DFT results

PBEsol predicts that the (110) surface of antifluorite Li2S (Fm-3m) (10.1 Å film) has an EA of 2.0 eV.